Calculated properties

formula	case	method	shortest bond from adsorbate S to surface Ru [Å]
atomic sulfur on the ruthenium (0001) surface with all fcc hollow sites occupied by hydrogen	θ = 0.99 nm⁻²	RPBE	2.32